DFT results

Q: What does r2SCAN give for the 13 O atoms (those within 4 Å of the defect) at an O vacancy (charge 0; the missing O was bonded to 1 In and 2 Zn; nearest metals Zn at 1.9 Å, In at 1.9 Å, Zn at 2.3 Å, Ga at 2.8 Å and Ga at 3.0 Å) in amorphous InGaZnO4 (remark: not checked against measurements; a learned potential made the glass)?
A: The mean initial-state O 1s core-level shift (CLS) in binding energy vs. the same atoms without the defect is 0.05 eV.